{"formula": "monoclinic HfO2", "sg": "P21/c", "case": "interstitial O next to interstitial O, charge +1, spin 1/2, about C1 symmetry, nucleus: O with 1 O at 1.37 Å and 3 Hf at 2.21 to 2.82 Å, part of the defect and with the most spin", "xc": "HSE06", "oxygen-17 hyperfine interaction tensor eigenvalue closest to zero [MHz]": 58.4, "intermediate-magnitude principal value of the ¹⁷O hyperfine tensor [MHz]": 59.7, "¹⁷O principal hyperfine coupling constant (largest in magnitude) [MHz]": -259, "core-polarization contribution to the ¹⁷O isotropic hyperfine coupling constant [MHz]": 91.6}
{"formula": "bixbyite Y2O3", "case": "Y monovacancy (VY), charge -2, spin 1/2, on the Y site with 6 O at a mean 2.28 Å, about C1 symmetry, nucleus: O with 3 Y at 2.29 to 2.41 Å, with the most spin", "xc": "HSE06", "remark": "this charge is never the stable one", "oxygen-17 hyperfine interaction tensor eigenvalue closest to zero [MHz]": 85.1, "intermediate-magnitude principal value of the ¹⁷O hyperfine tensor [MHz]": 86.2, "¹⁷O principal hyperfine coupling constant (largest in magnitude) [MHz]": -294, "core-polarization contribution to the ¹⁷O isotropic hyperfine coupling constant [MHz]": 107}
{"formula": "corundum (Al2O3)", "case": "N–vacancy complex (NO–VO), charge +2, spin 1/2, about C1 symmetry, nucleus: O with 4 Al at 1.83 to 2.02 Å, 2.6 Å from the atom with the most spin", "xc": "HSE06", "oxygen-17 hyperfine interaction tensor eigenvalue closest to zero [MHz]": -5.76, "intermediate-magnitude principal value of the ¹⁷O hyperfine tensor [MHz]": -5.91, "¹⁷O principal hyperfine coupling constant (largest in magnitude) [MHz]": -23.6, "core-polarization contribution to the ¹⁷O isotropic hyperfine coupling constant [MHz]": 4.47}
{"formula": "monoclinic ZrO2", "case": "oxygen–zirconium divacancy (VO–VZr), charge -3, spin 1/2, on the O site with 3 Zr at a mean 2.09 Å, about C1 symmetry, nucleus: O with 4 Zr at 2.11 to 2.30 Å, 2.11 Å from the atom with the most spin", "xc": "HSE06", "oxygen-17 hyperfine interaction tensor eigenvalue closest to zero [MHz]": -1.53, "intermediate-magnitude principal value of the ¹⁷O hyperfine tensor [MHz]": -1.71, "¹⁷O principal hyperfine coupling constant (largest in magnitude) [MHz]": -7.20, "core-polarization contribution to the ¹⁷O isotropic hyperfine coupling constant [MHz]": 0.83}